First-principles data

According to DFT (r2SCAN), CuIn5S8 (F-43m, cubic) (T = 600 K) has a median mean free path of heat-carrying phonons of 32 nm, a median v_g of heat-carrying phonons of 2.2 km s⁻¹ and a median lifetime of heat-carrying phonons of 11 ps.
According to DFT (r2SCAN), SiC (P63mc) (at 600 K) has a median mean free path of heat-carrying phonons of 160 nm, a median v_g of heat-carrying phonons of 6.6 km s⁻¹ and a median lifetime of heat-carrying phonons of 14 ps.
According to DFT (r2SCAN), potassium hexafluoroplatinate (P-3m1, trigonal) (T = 300 K) has a median mean free path of heat-carrying phonons of 5.9 nm, a median v_g of heat-carrying phonons of 1.7 km s⁻¹ and a median lifetime of heat-carrying phonons of 3.3 ps.
According to DFT (r2SCAN), AlCr4S8 (F-43m, cubic) (T = 600 K) has a median mean free path of heat-carrying phonons of 18 nm, a median v_g of heat-carrying phonons of 2.9 km s⁻¹ and a median lifetime of heat-carrying phonons of 5.6 ps.
According to r2SCAN+U, B4NiO10Y2 (P21/c, monoclinic) (T = 600 K) has a median mean free path of heat-carrying phonons of 26 nm, a median v_g of heat-carrying phonons of 4.5 km s⁻¹ and a median lifetime of heat-carrying phonons of 6.0 ps.
At the r2SCAN+rVV10 level, Mg2HgZn2Se5 (I-4m2) (at 300 K) shows a median mean free path of heat-carrying phonons of 13 nm, a median v_g of heat-carrying phonons of 1.7 km s⁻¹ and a median lifetime of heat-carrying phonons of 7.9 ps.
According to r2SCAN+U, MoO6SiV2 (P1, triclinic) (T = 600 K) has a median mean free path of heat-carrying phonons of 23 nm, a median v_g of heat-carrying phonons of 4.6 km s⁻¹ and a median lifetime of heat-carrying phonons of 4.6 ps.
At the r2SCAN+U level, CrFeMgO4 (P4122, tetragonal) (T = 300 K) shows a median mean free path of heat-carrying phonons of 200 nm, a median v_g of heat-carrying phonons of 4.4 km s⁻¹ and a median lifetime of heat-carrying phonons of 37 ps.
At the r2SCAN+rVV10 level, ordered CaTe0.8Se0.2 (Immm, orthorhombic) (T = 600 K) shows a median mean free path of heat-carrying phonons of 25 nm, a median v_g of heat-carrying phonons of 2.1 km s⁻¹ and a median lifetime of heat-carrying phonons of 11 ps.
At the r2SCAN+U level, CrMoO8Sr4 (C2/m, monoclinic) (T = 300 K) shows a median mean free path of heat-carrying phonons of 36 nm, a median v_g of heat-carrying phonons of 3.5 km s⁻¹ and a median lifetime of heat-carrying phonons of 8.8 ps.
At the DFT (r2SCAN) level, perovskite lanthanum lutetium oxide (T = 300 K) shows a median mean free path of heat-carrying phonons of 35 nm, a median v_g of heat-carrying phonons of 2.7 km s⁻¹ and a median lifetime of heat-carrying phonons of 12 ps.
According to DFT (r2SCAN), Cu6NbSe8Ta (F-43m, cubic) (T = 600 K) has a median mean free path of heat-carrying phonons of 69 nm, a median v_g of heat-carrying phonons of 1.9 km s⁻¹ and a median lifetime of heat-carrying phonons of 34 ps.